Relaxed structures from a DFT study of these cases:
- tetraisopropoxohafnium adsorbed on Si(100)-(2×1), with one H on each dimer atom
- the reaction Hf(OiPr)4 → HfC12H28O4(H)* (in which the surface's Si-H bond parts, with what it took from the surface in brackets; Hf(OiPr)4 = tetraisopropoxohafnium) on Si(100)-(2×1), with one H on each dimer atom
- the reaction Si-H* + Hf(OiPr)4 → Si-OiPr* + HfH(OiPr)3 (Hf(OiPr)4 = tetraisopropoxohafnium) on Si(100)-(2×1), with one H on each dimer atom
- the reaction Si-H* + Hf(OiPr)4 → Si-Hf(OiPr)3* + iPrOH (Hf(OiPr)4 = tetraisopropoxohafnium) on Si(100)-(2×1), with one H on each dimer atom

They can include metastable forms and reference structures, such as a clean host or a free molecule. Learned potentials proposed many of the starting structures, and made any amorphous part.

A slab (C9H68HfO3Si112), relaxed in r2SCAN+rVV10 with the first 64 atoms held:
193
Lattice="15.3747 0 0 0 15.3747 0 0 0 32.5" pbc="T T F"
H 1.14 0 6.006
H 2.704 0 6.006
H 4.983 0 6.006
H 6.548 0 6.006
H 8.827 0 6.006
H 10.392 0 6.006
H 12.67 0 6.006
H 14.235 0 6.006
H 1.136 3.844 6
H 2.707 3.844 6
H 4.98 3.844 6
H 6.551 3.844 6
H 8.824 3.844 6
H 10.394 3.844 6
H 12.668 3.844 6
H 14.238 3.844 6
H 1.14 7.687 6.006
H 2.704 7.687 6.006
H 4.983 7.687 6.006
H 6.548 7.687 6.006
H 8.827 7.687 6.006
H 10.392 7.687 6.006
H 12.67 7.687 6.006
H 14.235 7.687 6.006
H 1.136 11.531 6
H 2.707 11.531 6
H 4.98 11.531 6
H 6.551 11.531 6
H 8.824 11.531 6
H 10.394 11.531 6
H 12.668 11.531 6
H 14.238 11.531 6
Si 0 0 6.928
Si 3.844 0 6.928
Si 7.687 0 6.928
Si 11.531 0 6.928
Si 0 3.844 6.928
Si 3.844 3.844 6.928
Si 7.687 3.844 6.928
Si 11.531 3.844 6.928
Si 0 7.687 6.928
Si 3.844 7.687 6.928
Si 7.687 7.687 6.928
Si 11.531 7.687 6.928
Si 0 11.531 6.928
Si 3.844 11.531 6.928
Si 7.687 11.531 6.928
Si 11.531 11.531 6.928
Si 0 1.922 8.287
Si 3.844 1.922 8.287
Si 7.687 1.922 8.287
Si 11.531 1.922 8.287
Si 0 5.766 8.287
Si 3.844 5.766 8.287
Si 7.687 5.766 8.287
Si 11.531 5.766 8.287
Si 0 9.609 8.287
Si 3.844 9.609 8.287
Si 7.687 9.609 8.287
Si 11.531 9.609 8.287
Si 0 13.453 8.287
Si 3.844 13.453 8.287
Si 7.687 13.453 8.287
Si 11.531 13.453 8.287
Si 1.921 1.955 9.644
Si 5.766 1.955 9.645
Si 9.609 1.954 9.644
Si 13.453 1.955 9.644
Si 1.923 5.731 9.646
Si 5.766 5.731 9.645
Si 9.608 5.731 9.646
Si 13.453 5.733 9.643
Si 1.922 9.642 9.645
Si 5.766 9.642 9.646
Si 9.608 9.642 9.645
Si 13.453 9.645 9.643
Si 1.921 13.419 9.643
Si 5.765 13.422 9.644
Si 9.61 13.419 9.643
Si 13.453 13.423 9.644
Si 1.92 -0.001 10.915
Si 5.766 0 10.918
Si 9.61 -0.001 10.915
Si 13.452 0.001 10.92
Si 1.924 7.687 10.919
Si 5.766 7.686 10.92
Si 9.607 7.687 10.919
Si 13.454 7.69 10.914
Si 1.926 3.842 11.089
Si 5.766 3.844 11.089
Si 9.605 3.842 11.089
Si 13.453 3.844 11.085
Si 1.923 11.531 11.085
Si 5.765 11.533 11.084
Si 9.608 11.532 11.086
Si 13.453 11.535 11.085
Si 0.001 0.001 12.234
Si 3.841 0.005 12.228
Si 7.691 0.004 12.229
Si 11.53 0.002 12.234
Si 0 7.69 12.231
Si 3.845 7.685 12.239
Si 7.686 7.684 12.24
Si 11.533 7.692 12.229
Si 0 3.842 12.485
Si 3.846 3.833 12.494
Si 7.685 3.834 12.495
Si 11.531 3.842 12.485
Si 0 11.536 12.486
Si 3.845 11.536 12.487
Si 7.685 11.536 12.487
Si 11.531 11.537 12.485
Si 0.003 1.814 13.728
Si 3.871 1.801 13.732
Si 7.66 1.801 13.731
Si 11.528 1.814 13.73
Si 3.844 5.868 13.731
Si 7.687 5.868 13.735
Si 11.534 5.877 13.718
Si 15.373 5.876 13.722
Si 0 9.504 13.724
Si 3.846 9.503 13.727
Si 7.684 9.504 13.726
Si 11.533 9.506 13.722
Si 0.002 13.565 13.73
Si 3.847 13.57 13.721
Si 7.683 13.57 13.724
Si 11.529 13.566 13.73
Si 1.934 1.21 14.936
Si 9.596 1.21 14.938
Si 13.453 1.207 14.945
Si 1.919 6.491 14.938
Si 9.616 6.495 14.934
Si 13.453 6.487 14.941
Si 1.922 8.897 14.942
Si 9.61 8.901 14.939
Si 13.453 8.895 14.943
Si 1.927 14.176 14.943
Si 5.764 14.205 14.935
Si 9.604 14.176 14.945
Si 13.453 14.173 14.946
Si 5.766 1.244 15.031
Si 5.764 6.481 14.952
Si 5.766 8.891 14.951
H 1.925 1.735 16.336
H 9.601 1.733 16.339
H 13.452 1.74 16.341
H 5.76 5.939 16.346
H 1.899 5.972 16.338
H 9.646 5.982 16.334
H 13.45 5.953 16.337
H 1.92 9.425 16.34
H 5.765 9.427 16.346
H 9.613 9.428 16.337
H 13.452 9.427 16.339
H 1.929 13.644 16.34
H 5.759 13.604 16.303
H 9.606 13.644 16.342
H 13.452 13.64 16.342
H 9.214 4.044 17.404
H 2.299 3.975 17.461
Hf 5.782 2.262 17.564
O 7.341 3.343 17.709
O 4.163 3.242 17.757
H 7.704 5.923 18.022
H 3.823 5.82 18.128
C 8.509 3.935 18.238
C 3 3.835 18.295
H 7.164 13.86 18.256
H 4.604 13.807 18.441
O 5.86 0.762 18.714
H 2.145 1.934 18.85
H 9.34 2.04 18.849
C 8.174 5.308 18.791
C 3.35 5.19 18.882
H 9.077 5.816 19.137
H 2.453 5.697 19.244
C 2.378 2.894 19.313
C 9.117 3.016 19.283
C 7.212 14.248 19.276
H 8.091 14.889 19.362
C 4.691 14.189 19.46
H 7.483 5.216 19.632
C 5.949 15.03 19.59
H 1.457 3.317 19.718
H 10.042 3.438 19.679
H 4.043 5.069 19.719
H 3.806 14.785 19.685
H 7.326 13.408 19.962
H 3.073 2.722 20.139
H 8.417 2.877 20.111
H 4.724 13.341 20.146
H 6.014 0.054 20.611

A slab (H48Si112), relaxed in r2SCAN+rVV10 with the first 64 atoms held:
160
Lattice="15.3747 0 0 0 15.3747 0 0 0 32.5" pbc="T T F"
H 1.14 0 6.006
H 2.704 0 6.006
H 4.983 0 6.006
H 6.548 0 6.006
H 8.827 0 6.006
H 10.392 0 6.006
H 12.67 0 6.006
H 14.235 0 6.006
H 1.136 3.844 6
H 2.707 3.844 6
H 4.98 3.844 6
H 6.551 3.844 6
H 8.824 3.844 6
H 10.394 3.844 6
H 12.668 3.844 6
H 14.238 3.844 6
H 1.14 7.687 6.006
H 2.704 7.687 6.006
H 4.983 7.687 6.006
H 6.548 7.687 6.006
H 8.827 7.687 6.006
H 10.392 7.687 6.006
H 12.67 7.687 6.006
H 14.235 7.687 6.006
H 1.136 11.531 6
H 2.707 11.531 6
H 4.98 11.531 6
H 6.551 11.531 6
H 8.824 11.531 6
H 10.394 11.531 6
H 12.668 11.531 6
H 14.238 11.531 6
Si 0 0 6.928
Si 3.844 0 6.928
Si 7.687 0 6.928
Si 11.531 0 6.928
Si 0 3.844 6.928
Si 3.844 3.844 6.928
Si 7.687 3.844 6.928
Si 11.531 3.844 6.928
Si 0 7.687 6.928
Si 3.844 7.687 6.928
Si 7.687 7.687 6.928
Si 11.531 7.687 6.928
Si 0 11.531 6.928
Si 3.844 11.531 6.928
Si 7.687 11.531 6.928
Si 11.531 11.531 6.928
Si 0 1.922 8.287
Si 3.844 1.922 8.287
Si 7.687 1.922 8.287
Si 11.531 1.922 8.287
Si 0 5.766 8.287
Si 3.844 5.766 8.287
Si 7.687 5.766 8.287
Si 11.531 5.766 8.287
Si 0 9.609 8.287
Si 3.844 9.609 8.287
Si 7.687 9.609 8.287
Si 11.531 9.609 8.287
Si 0 13.453 8.287
Si 3.844 13.453 8.287
Si 7.687 13.453 8.287
Si 11.531 13.453 8.287
Si 1.922 1.955 9.644
Si 5.765 1.955 9.645
Si 9.609 1.955 9.644
Si 13.453 1.955 9.644
Si 1.922 5.733 9.644
Si 5.766 5.733 9.645
Si 9.609 5.733 9.644
Si 13.453 5.733 9.644
Si 1.922 9.642 9.644
Si 5.765 9.642 9.645
Si 9.609 9.642 9.644
Si 13.453 9.642 9.644
Si 1.922 13.42 9.644
Si 5.766 13.42 9.645
Si 9.609 13.42 9.644
Si 13.453 13.42 9.644
Si 1.922 0 10.918
Si 5.765 0 10.919
Si 9.609 0 10.918
Si 13.453 0 10.918
Si 1.922 7.687 10.918
Si 5.766 7.688 10.918
Si 9.609 7.688 10.918
Si 13.453 7.687 10.918
Si 1.922 3.844 11.086
Si 5.765 3.844 11.086
Si 9.609 3.844 11.086
Si 13.453 3.844 11.086
Si 1.922 11.531 11.086
Si 5.766 11.531 11.086
Si 9.609 11.531 11.086
Si 13.453 11.531 11.086
Si 0 0 12.234
Si 3.843 0 12.234
Si 7.687 0.001 12.235
Si 11.531 0 12.233
Si 0 7.687 12.234
Si 3.844 7.687 12.234
Si 7.687 7.688 12.234
Si 11.531 7.687 12.234
Si 0 3.844 12.488
Si 3.843 3.844 12.488
Si 7.687 3.844 12.488
Si 11.531 3.844 12.487
Si 0 11.531 12.487
Si 3.843 11.531 12.487
Si 7.688 11.531 12.487
Si 11.531 11.531 12.487
Si 0 1.812 13.727
Si 3.844 1.812 13.727
Si 7.688 1.813 13.73
Si 11.531 1.812 13.727
Si 0 5.875 13.727
Si 3.844 5.875 13.728
Si 7.687 5.875 13.727
Si 11.531 5.875 13.728
Si 0 9.5 13.727
Si 3.844 9.5 13.727
Si 7.687 9.5 13.728
Si 11.531 9.5 13.727
Si 0 13.562 13.727
Si 3.843 13.562 13.727
Si 7.687 13.562 13.727
Si 11.531 13.562 13.727
Si 1.922 1.204 14.947
Si 5.765 1.203 14.946
Si 9.611 1.204 14.948
Si 13.453 1.204 14.947
Si 1.922 6.483 14.947
Si 5.766 6.484 14.947
Si 9.609 6.484 14.947
Si 13.453 6.483 14.947
Si 1.922 8.892 14.947
Si 5.765 8.892 14.947
Si 9.609 8.892 14.947
Si 13.453 8.892 14.947
Si 1.922 14.171 14.947
Si 5.765 14.17 14.946
Si 9.609 14.17 14.947
Si 13.453 14.17 14.946
H 1.923 1.739 16.341
H 5.763 1.737 16.341
H 9.612 1.739 16.342
H 13.452 1.739 16.34
H 1.922 5.948 16.341
H 5.766 5.948 16.341
H 9.609 5.948 16.341
H 13.453 5.948 16.341
H 1.922 9.427 16.341
H 5.765 9.428 16.341
H 9.61 9.427 16.341
H 13.453 9.427 16.341
H 1.922 13.635 16.341
H 5.764 13.636 16.34
H 9.61 13.634 16.341
H 13.453 13.635 16.34

A slab (C12H76HfO4Si112), relaxed in r2SCAN+rVV10 with the first 64 atoms held:
205
Lattice="15.3747 0 0 0 15.3747 0 0 0 32.5" pbc="T T F"
H 1.14 0 6.005
H 2.704 0 6.005
H 4.983 0 6.005
H 6.548 0 6.005
H 8.827 0 6.005
H 10.392 0 6.005
H 12.67 0 6.005
H 14.235 0 6.005
H 1.136 3.844 6
H 2.707 3.844 6
H 4.98 3.844 6
H 6.551 3.844 6
H 8.824 3.844 6
H 10.394 3.844 6
H 12.668 3.844 6
H 14.238 3.844 6
H 1.14 7.687 6.005
H 2.704 7.687 6.005
H 4.983 7.687 6.005
H 6.548 7.687 6.005
H 8.827 7.687 6.005
H 10.392 7.687 6.005
H 12.67 7.687 6.005
H 14.235 7.687 6.005
H 1.136 11.531 6
H 2.707 11.531 6
H 4.98 11.531 6
H 6.551 11.531 6
H 8.824 11.531 6
H 10.394 11.531 6
H 12.668 11.531 6
H 14.238 11.531 6
Si 0 0 6.928
Si 3.844 0 6.928
Si 7.687 0 6.928
Si 11.531 0 6.928
Si 0 3.844 6.928
Si 3.844 3.844 6.928
Si 7.687 3.844 6.928
Si 11.531 3.844 6.928
Si 0 7.687 6.928
Si 3.844 7.687 6.928
Si 7.687 7.687 6.928
Si 11.531 7.687 6.928
Si 0 11.531 6.928
Si 3.844 11.531 6.928
Si 7.687 11.531 6.928
Si 11.531 11.531 6.928
Si 0 1.922 8.287
Si 3.844 1.922 8.287
Si 7.687 1.922 8.287
Si 11.531 1.922 8.287
Si 0 5.766 8.287
Si 3.844 5.766 8.287
Si 7.687 5.766 8.287
Si 11.531 5.766 8.287
Si 0 9.609 8.287
Si 3.844 9.609 8.287
Si 7.687 9.609 8.287
Si 11.531 9.609 8.287
Si 0 13.453 8.287
Si 3.844 13.453 8.287
Si 7.687 13.453 8.287
Si 11.531 13.453 8.287
Si 1.922 1.956 9.644
Si 5.766 1.952 9.648
Si 9.609 1.955 9.646
Si 13.453 1.955 9.644
Si 1.921 5.732 9.642
Si 5.766 5.731 9.647
Si 9.609 5.732 9.645
Si 13.454 5.731 9.644
Si 1.919 9.642 9.638
Si 5.766 9.642 9.645
Si 9.609 9.641 9.644
Si 13.453 9.641 9.643
Si 1.923 13.427 9.645
Si 5.765 13.422 9.647
Si 9.61 13.421 9.643
Si 13.453 13.421 9.644
Si 1.931 0.007 10.925
Si 5.768 -0.001 10.93
Si 9.617 0 10.919
Si 13.453 0.001 10.917
Si 1.914 7.689 10.91
Si 5.766 7.687 10.919
Si 9.606 7.686 10.92
Si 13.451 7.686 10.917
Si 1.92 3.845 11.085
Si 5.766 3.841 11.091
Si 9.61 3.845 11.089
Si 13.454 3.843 11.087
Si 1.913 11.53 11.072
Si 5.765 11.532 11.085
Si 9.613 11.531 11.082
Si 13.452 11.53 11.082
Si 0.002 0.002 12.232
Si 11.536 -0.001 12.239
Si 3.835 7.692 12.221
Si 7.686 7.686 12.242
Si 11.529 7.685 12.233
Si 15.372 7.687 12.234
Si 7.698 15.364 12.239
Si 3.85 0.006 12.255
Si 0.001 3.841 12.49
Si 3.839 3.842 12.488
Si 7.689 3.838 12.495
Si 11.534 3.838 12.489
Si 3.828 11.531 12.465
Si 7.693 11.533 12.482
Si 11.534 11.534 12.483
Si 15.373 11.533 12.482
Si 0.005 1.809 13.732
Si 7.714 1.803 13.732
Si 11.532 1.811 13.735
Si 3.831 5.881 13.712
Si 7.681 5.872 13.741
Si 11.529 5.872 13.725
Si 15.371 5.874 13.728
Si 3.829 9.509 13.707
Si 7.691 9.508 13.728
Si 11.531 9.501 13.719
Si 15.371 9.502 13.725
Si 3.829 13.542 13.719
Si 7.713 13.55 13.737
Si 11.527 13.558 13.729
Si 15.373 13.564 13.722
Si 3.848 1.828 13.759
Si 5.79 1.161 14.932
Si 13.457 1.199 14.945
Si 1.918 6.488 14.944
Si 5.744 6.521 14.923
Si 9.609 6.484 14.95
Si 13.449 6.485 14.946
Si 1.919 8.897 14.943
Si 5.752 8.918 14.922
Si 9.614 8.892 14.944
Si 13.45 8.893 14.944
Si 5.768 14.147 14.909
Si 1.917 14.162 14.944
Si 13.451 14.166 14.941
Si 1.921 1.195 14.959
Si 9.624 1.186 14.97
Si 9.619 14.166 14.977
H 5.198 3.563 16.041
H 7.652 3.624 16.179
H 13.459 1.731 16.342
H 1.931 5.95 16.338
H 9.616 5.951 16.346
H 13.45 5.951 16.341
H 5.69 6.052 16.337
H 1.928 9.436 16.336
H 5.729 9.424 16.325
H 9.633 9.424 16.339
H 13.448 9.429 16.337
H 1.895 13.618 16.334
H 5.699 13.587 16.298
H 13.454 13.63 16.336
H 7.553 15.261 16.269
H 1.904 1.72 16.358
H 9.637 1.746 16.353
H 9.668 13.602 16.356
O 5.801 1.658 16.553
H 7.597 11.71 16.691
C 5.685 3.081 16.901
C 7.072 3.652 17.105
H 7.005 4.691 17.427
C 7.427 11.395 17.724
H 3.733 12.636 17.683
H 3.836 2.706 17.937
H 7.598 3.077 17.867
H 7.897 10.421 17.868
H 6.35 11.289 17.877
Hf 6.539 15.283 17.92
C 4.791 3.2 18.113
H 4.61 4.255 18.326
O 4.644 15.048 18.284
H 2.641 14.753 18.418
H 9.059 12.557 18.49
O 7.349 13.655 18.492
C 7.987 12.42 18.695
C 3.673 12.9 18.741
C 3.563 14.407 18.911
H 5.27 2.744 18.982
O 7.33 1.17 19.14
H 9.972 1.194 19.111
H 2.808 12.391 19.174
H 4.577 12.538 19.237
H 9.432 15.063 19.871
C 9.528 0.768 20.012
C 7.815 11.993 20.143
C 8.158 1.376 20.265
H 8.332 11.05 20.331
H 8.266 2.463 20.395
H 6.755 11.86 20.372
C 3.512 14.809 20.377
H 3.455 0.52 20.47
H 8.22 12.75 20.816
H 10.2 0.953 20.853
H 2.646 14.37 20.876
H 4.417 14.466 20.886
H 7.367 15.092 21.381
C 7.489 0.797 21.501
H 6.504 1.241 21.647
H 8.09 0.981 22.394
